Simulation summary

Q: What does DFT (PBEsol) give for BaSrGe2O6 (Fm-3m) (remark: without LO-TO splitting)?
A: The maximum zone-center phonon frequency (no LO-TO splitting) is 728 cm^-1.

Task: estimate the WC result for CdSnO$_{3}$ (cadmium metastannate) (P2$_{1}$/m).
Answer: formation enthalpy -1.4 eV/atom